{"compound": "Si-Ge bond oxidation of the SiGe model cluster SiH3-GeH3 by aqueous peroxyacetic acid/HF", "system": "1 mol dm⁻³ preassociated etchant, 3 further water molecules treated explicitly, oxidation in one elementary step", "method": "ωB97M-V/SMD//B3LYP-D4", "remark": "this method missed its lab check", "ΔG(separated reactants → reactant complex) at 25 °C [kJ/mol]": 26.6, "Gibbs energy of the transition state relative to the separated reactants (Si-O forms, Ge-O forms, Si-Ge breaks, O-O breaks and 2 H transfers, 25 °C) [kJ/mol]": 118.4, "ΔGPC relative to isolated reactants (T = 25 °C) [kJ/mol]": -409.2}
{"compound": "aqueous cleavage of the Si-B bond of SiF3-BH3⁻ (a cluster model of boron-doped silicon) by water", "system": "model with 3 extra explicit waters, reacting associatively in pure water", "method": "r2SCAN-D4/SMD//B3LYP-D4", "remark": "this method missed its lab check", "ΔG(separated reactants → reactant complex) at 25 °C [kJ/mol]": 22.1, "Gibbs energy change at 25 °C on going from the separated reactants to transition state 1 (Si-O formation accompanied by 2 H transfers) [kJ/mol]": 105.9, "Gibbs free energy at 25 °C of adduct intermediate Int1 referenced to the infinitely separated reactants [kJ/mol]": 89.2, "relative free energy of the second transition structure (H transfer) at 25 °C, with the sum of the isolated reactants set to zero [kJ/mol]": 122.7, "Gibbs free energy of the second intermediate (adduct) relative to the separated reactants at 25 °C [kJ/mol]": -6.4, "free energy of the third transition state (Si-B bond breaking) with respect to the isolated reactants at 25 °C [kJ/mol]": 13.8}
{"compound": "hydrolytic cleavage of the Si-O bond in aqueous Si(CH3)F2-OSiH3 (a cluster representing a low-k OSG dielectric)", "system": "model with 3 extra explicit waters, reacting associatively in pure water", "method": "DLPNO-CCSD(T)/CBS//B3LYP-D4 plus ωB97M-V/SMD solvation", "remark": "this method missed its lab check", "ΔG(separated reactants → reactant complex) at 25 °C [kJ/mol]": 25.6, "G_rel of the 1st TS (forming Si–O bond, 25 °C, zero at separated reactants) [kJ/mol]": 50.1, "ΔG(INT) vs. separated reactants (adduct, 25 °C) [kJ/mol]": 48.8, "G(TS2) − ΣG(isolated reactants) for Si–O bond breaking with 3 H transfers at 25 °C [kJ/mol]": 86.1, "ΔGPC relative to isolated reactants (T = 25 °C) [kJ/mol]": 34.1}
{"compound": "aqueous Si–Ge oxidation reaction between H2SO5 and the Si(GeH3)2(OH)–GeH3 molecular cluster model of SiGe", "system": "multi-step oxidation pathway, 3 extra explicit waters, 1 mol L⁻¹ pre-associated etchant", "method": "LC-ωPBE-D3(BJ)/SMD//B3LYP-D4", "remark": "this method missed its lab check", "ΔG(separated reactants → reactant complex) at 25 °C [kJ/mol]": 14.6, "ΔG(INT) vs. separated reactants (adduct, 25 °C) [kJ/mol]": 76.7, "ΔG(TS2) vs. separated reactants, Ge–O bond forming, Si–Ge and O–O bonds breaking, 2 H transfers, T = 25 °C [kJ/mol]": 93.6, "ΔGPC relative to isolated reactants (T = 25 °C) [kJ/mol]": -441.9}
{"compound": "B(OH)2-OSi(OH)3 + HF reaction in water (B–O cleavage, borosilicate glass cluster model)", "system": "4 additional explicit H₂O, etchant at 1 mol L⁻¹, associative reaction path", "method": "r2SCAN-D4/SMD//B3LYP-D4", "remark": "this method missed its lab check", "ΔG(separated reactants → reactant complex) at 25 °C [kJ/mol]": 7.9, "G_rel of the 1st TS (forming B–F bond, 25 °C, zero at separated reactants) [kJ/mol]": 38.7, "Gibbs free energy at 25 °C of adduct intermediate Int1 referenced to the infinitely separated reactants [kJ/mol]": 10.0, "relative free energy of the second transition structure (H transfer) at 25 °C, with the sum of the isolated reactants set to zero [kJ/mol]": 22.4, "Gibbs free energy of the second intermediate (adduct) relative to the separated reactants at 25 °C [kJ/mol]": 25.0, "free energy of the third transition state (B-O bond breaking) with respect to the isolated reactants at 25 °C [kJ/mol]": 33.3}
{"compound": "borosilicate glass (BSG) wet-etch step in which aqueous OH⁻ cleaves the B–O bond of the model cluster [BF3-OSiH3]⁻", "system": "with 3 extra water molecules treated explicitly, 1 mol L⁻¹ etchant, direct pathway involving no adduct", "method": "ωB97M-V/SMD//B3LYP-D4", "remark": "this method missed its lab check; continuum solvation is poor at so high a charge", "ΔG(separated reactants → reactant complex) at 25 °C [kJ/mol]": 32.3, "G_rel(TS) referenced to separated reactants, B-O bond making, B-O bond breaking plus H transfer, 25 °C [kJ/mol]": 190.5, "ΔGPC relative to isolated reactants (T = 25 °C) [kJ/mol]": 4.3}
{"compound": "the aqueous cleavage of the Si-Cl bond of Si(SiH3)3-Cl (a cluster model of silicon after a halogen's etch) by acid hydrolysis with H3O⁺", "system": "4 further explicit waters, etchant at 1 mol/L, associative path", "method": "r2SCAN-D4/SMD//B3LYP-D4", "remark": "this method missed its lab check; probably too high, as the hydronium must stay beside the bond", "ΔG(separated reactants → reactant complex) at 25 °C [kJ/mol]": 33.5, "ΔG(INT) vs. separated reactants (adduct, 25 °C) [kJ/mol]": 49.4, "G(TS2) − ΣG(isolated reactants) for Si–Cl bond breaking with 2 H transfers at 25 °C [kJ/mol]": 49.0, "ΔGPC relative to isolated reactants (T = 25 °C) [kJ/mol]": 37.6}
{"compound": "Si–C scission (cluster: Si(OH)2F-CH3, model for: low-k OSG, etchant: aq. NH2O⁻)", "system": "3 additional explicit H₂O, etchant at 1 mol L⁻¹, associative reaction path", "method": "LC-ωPBE-D3(BJ)/SMD//B3LYP-D4", "remark": "this method missed its lab check", "ΔG(separated reactants → reactant complex) at 25 °C [kJ/mol]": -27.9, "G_rel of the 1st TS (forming Si–O bond, 25 °C, zero at separated reactants) [kJ/mol]": 18.1, "Gibbs free energy at 25 °C of adduct intermediate Int1 referenced to the infinitely separated reactants [kJ/mol]": -8.9, "Gibbs free energy of TS2 (Si–O bond formation with H transfer) relative to the separated reactants at 25 °C [kJ/mol]": 71.8, "Gibbs free energy of the second intermediate (adduct) relative to the separated reactants at 25 °C [kJ/mol]": 58.1, "Gibbs energy of the third transition state relative to the separated reactants (Si-C breaking and H transfer, 25 °C) [kJ/mol]": 119.9}